Calculated properties

At the r2SCAN meta-GGA level, Ge2MnNi9 (space group P4/mmm) shows a reflectance at 450 nm of 58 %, a reflectance at 550 nm of 64 %, a reflectance at 633 nm of 66 % and a reflectance at 650 nm of 67 %.

At the r2SCAN meta-GGA level, Au4Y3Zn2 (space group Amm2) shows a reflectance at 450 nm of 54 %, a reflectance at 550 nm of 58 %, a reflectance at 633 nm of 46 % and a reflectance at 650 nm of 46 %.